Computed values

Q: What does SCAN give for monoclinic SnGeSiO6 (#9) (remark: doubtful: it includes the strain energy of another functional's geometry)?
A: The formation enthalpy is -2.20 eV per atom.